First-principles data

When the reaction [C2H5O]* + HfI4 → I* + [C2H5O]HfI3 at a full inhibitor layer of ethanol (bound by EtOH + OH* → C2H5O* + H2O; 5.9 per nm²) on amorphous HfO2 with 6.7 OH per nm² (1.19 nm² cell) is calculated with HSE06-D3(BJ)//r2SCAN+rVV10 (remark: not checked against measurements; from a constrained structure, not a true saddle; one patch of a glass that a learned potential made; the products lie above the transition state), the transition-state energy (relative to the separated reactants) is -0.83 eV.

We ran r2SCAN+rVV10 on the reaction MoCl5 → MoCl4* + Cl* at a full inhibitor layer of pivalic acid (bound by tBuCOOH → C5H9O2* + ½ H2; 3.9 per nm²) on clean TiN(100) (A = 1.78 nm² per cell) (remark: not checked against measurements; an unconfirmed saddle; the reference layer relaxed to a lower form) and found that its transition-state energy (relative to the separated reactants) is -0.15 eV and its shift of the transition-state energy by the inhibitor (inhibited less uninhibited surface, each at its best site) is 5.48 eV.